Computed values

Within r2SCAN+rVV10, RhGa<sub>2</sub>Al<sub>6</sub> in #189 is found to have a mean atomic volume of 16.1 Å³/atom.
Within SevenNet-l3i5 (machine-learned potential), Au<sub>6</sub>Al in #148 (external pressure of 15 GPa) is found to have a mean atomic volume of 16.3 Å³/atom.
C<sub>9</sub>Cl<sub>5</sub>N in #2 was studied in r2SCAN meta-GGA (remark: doubtful: it includes the strain energy of another functional's geometry), where its formation energy equals 0.21 eV atom⁻¹.
Sc4RhCo2Zn in R-3m was studied in r2SCAN meta-GGA (remark: doubtful: a missing or small moment may come from starting with too little spin, or none), where its near-Fermi-level density of states (DOS, window half-width ≈ 0.2 eV) equals 0.476 states/eV per atom.
Within DFT-LDA, C<sub>22</sub>H<sub>12</sub>S<sub>2</sub> in #1 is found to have a harmonic mean of the directional hole effective masses of 1.790 m0.
Li<sub>2</sub>HgSiS<sub>3</sub>Se in #8 (Cm ordered phase, 50% dissimilar pairs) was studied in vdW-DF-C09, where its calculated E<sub>g</sub> equals 2.15 eV.
Within r2SCAN meta-GGA, ZnCuSi<sub>2</sub>O<sub>6</sub> in #146 is found to have a magnetization M of 0.10 μB per atom.
Within PBEsol+DMFT, TiVMo<sub>2</sub>O<sub>6</sub> in #146 is found to have a largest local d moment surviving at long times in the paramagnet of 1.522 μB and a maximum equal-time d-shell moment of 2.121 μB.
COSe in #160 (external pressure of 1 GPa) was studied in TASK (remark: doubtful), where its conduction-band effective mass equals 1.97 m0.
Within PET-OMat-S (machine-learned potential), FeMnPtPd<sub>2</sub>Ni<sub>3</sub> in #6 (external pressure of 1.5 GPa) is found to have a mean atomic volume of 13.1 Å³/atom.
HgGe<sub>2</sub>O<sub>5</sub> in #2 was studied in r2SCAN meta-GGA, where its calculated E<sub>g</sub> equals 1.48 eV.
C6H6I2N2O in P-1 was studied in r2SCAN+D3(BJ) (remark: doubtful), where its harmonic mean of the directional hole effective masses equals 4.115 m0.